| Formula | Symmetry | System | Theory | Remark | Result |
|---|---|---|---|---|---|
| interstitially incorporated In in amorphous La2Si2O7 | - | energetically preferred site of each cell, arithmetic mean over cells | PBEsol on r2SCAN geometries | not checked against measurements; a learned potential made the glass | charge-state transition level (3+/1+) referenced to the VBM 1.77 eV; charge-state transition level (1+/0) referenced to the VBM 3.59 eV |
| Al7 B1 N8 | No. 8 | Ni incorporated on the Al sublattice, alloy with ordered site occupancy, 4b crystallographic site with 4 adjacent nitrogen atoms, 1.90 Å away on average | r2SCAN with HSE06 band edges | less sure for a partly filled d or f shell; an unsure finite-size correction; the host's gap may be too narrow; this method missed its lab check | charge-state transition level (3+/2+) referenced to the VBM 0.64 eV; charge-state transition level (3+/2+) under the CBM 4.45 eV |
| extra Mn atom in porous organosilicate dielectric (SiCOH) with 2 CH3 : 3 Si | - | energetically preferred site of each cell, arithmetic mean over cells | DD-PBE0 on r2SCAN geometries | not checked against measurements; the glass is a bond-switching model | charge-state transition level (2+/1+) referenced to the VBM 5.41 eV; charge-state transition level (1+/0) referenced to the VBM 6.10 eV |
| galena (PbS) | Fm-3m | Al on Pb's site | r2SCAN+rVV10 with HSE06 band edges + a hydrogenic model with r2SCAN's band mass | spin-orbit coupling matters here, and is left out; this method missed its lab check | charge-state transition level (1+/0) referenced to the VBM 0.80 eV; charge-state transition level (1+/0) under the CBM 0.00 eV |